Computed values

layer of atomic F on the Ni-terminated δ-Ni2Si(100) surface, cell axes b < a < c, 5.7 F per square nanometre; rev-vdW-DF2 (remark: this method missed its lab check on pure metals; the clean slab may be magnetic); mean adsorption energy per adsorbed F atom with respect to gaseous HF minus 0.5 H2, negative = exothermic: -0.78 eV